At the transition-state theory on optB88-vdW//r2SCAN+rVV10 level, the reaction [C2H3O2]* + HfCl4 → Cl* + [C2H3O2]HfCl3* at a full inhibitor layer of acetic acid (bound by AcOH → C2H3O2* + ½ H2; 5.6 per nm²) on bare TiN(100) (1.78 nm² cell, gas at 10 Pa) (remark: not checked against measurements; from a constrained structure, not a true saddle; in the adsorbed product the ligand only bridges to the surface; other bonds change too; with estimated vibrations) shows a log kb (base 10, backward reaction, s⁻¹) at 250 °C of -4.3.